1. hydroxylated wurtzite ZnO(0001), with 5.6 bridging OH per nm², surface Zn atom (bonded to 3 O, and to O of the adsorbate; 1.3 Å below the adsorbate-free surface's top heavy atom) beside intact adsorbed H2O, coverage 0.92 per nm²: HSE06 ΔSCF on r2SCAN+rVV10 geometries (remark: the slab has an unscreened polarization field; the slab's own field lowers the top's lines by roughly 0.2 eV against the substrate's; a bond of the surface opens) Zn 2p3/2 binding energy shift relative to the substrate peak 0.44 eV